Calculated properties

Crystal & System & Method & Remark & Summed spin population Σρ(Au) [electrons] & Summed spin population Σρ(Cr) [electrons] & Summed spin population Σρ(Si) [electrons] \\
\hline
Si & substitutional Au atom neighboring an interstitial Cr atom, 0 charge state, S = 3/2, near-C3v symmetry & PBEsol on HSE06 geometries & may be spin-contaminated; sensitive to the k-mesh & -0.09 & 2.65 & 0.44 \\